Simulation summary

1. NbTiGe$_{2}$As$_{2}$ (No. 99): PBEsol ΔH$_{f}$ -0.6 eV per atom
2. MgCa$_{2}$BaO (No. 123): OFR2 ΔH$_{f}$ -1.1 eV per atom
3. Pt2B (P4/mmm): r2SCAN ΔH$_{f}$ -0.1 eV per atom
4. HfZrAs2S2 (Imm2): HSE06 ΔH$_{f}$ -1.4 eV per atom
5. Sc$_{4}$S$_{4}$TeSe (No. 12): HSE06 ΔH$_{f}$ -2.0 eV per atom
6. KLa2FeO6 (R-3): HSE06 ΔH$_{f}$ -2.3 eV per atom
7. AlTi$_{2}$N (No. 160): PBEsol ΔH$_{f}$ -1.3 eV per atom
8. Cu3PS4 (P-43m): SCAN (remark: doubtful: it includes the strain energy of another functional's geometry) ΔH$_{f}$ -0.3 eV per atom
9. strontium magnesium tungstate (No. 2): HSE06 ΔH$_{f}$ -2.8 eV per atom
10. Mg2Sn4S5Se (Pmm2): BEEF-vdW ΔH$_{f}$ -0.8 eV per atom
11. Sn$_{2}$Ge$_{2}$SSe$_{3}$ (No. 160): LDA (remark: doubtful: it includes the strain energy of another functional's geometry) ΔH$_{f}$ -0.3 eV per atom
12. TaCuGe (No. 139): TM (remark: doubtful: the cell isn't fully relaxed) ΔH$_{f}$ -0.3 eV per atom
13. Zn$_{3}$STe$_{2}$ (No. 164): r2SCAN+D3(BJ) (remark: doubtful: it includes the strain energy of another functional's geometry) ΔH$_{f}$ -0.3 eV per atom
14. Sn$_{2}$CoY (No. 63): MACE-MPA-0 (machine-learned potential) ΔH$_{f}$ -0.5 eV per atom
15. TiZrSi$_{2}$ (No. 38): PET-MAD-S 1.6 (machine-learned potential) ΔH$_{f}$ -0.9 eV per atom
16. ZnSr$_{2}$Ba$_{2}$ (No. 123): AM05 ΔH$_{f}$ 0.2 eV per atom
17. Ag$_{2}$Ge$_{4}$Sb$_{5}$As (No. 8): optB88-vdW (remark: doubtful: it includes the strain energy of another functional's geometry) ΔH$_{f}$ 0.1 eV per atom
18. InAgAuCu (No. 119): r2SCAN ΔH$_{f}$ -0.1 eV per atom
19. RbBrF$_{2}$ (No. 194): r2SCAN+D3(BJ) ΔH$_{f}$ -2.0 eV per atom
20. InBaP (No. 156): PBEsol+D3 (remark: doubtful: it includes the strain energy of another functional's geometry) ΔH$_{f}$ -0.7 eV per atom
21. SnIn$_{7}$Au$_{4}$ (No. 215): r2SCAN+SOC ΔH$_{f}$ -0.3 eV per atom
22. InB5Sb6 (P3m1): PET-OMAD-S (machine-learned potential) ΔH$_{f}$ 0.4 eV per atom
23. ordered In0.5Ga0.25Al0.25Sb (I-4): r2SCAN+SOC (remark: doubtful: it includes the strain energy of another functional's geometry) ΔH$_{f}$ -0.2 eV per atom
24. Ir$_{3}$Cu$_{3}$V$_{2}$ (No. 187): PET-MAD-S 1.6 (machine-learned potential) ΔH$_{f}$ -0.2 eV per atom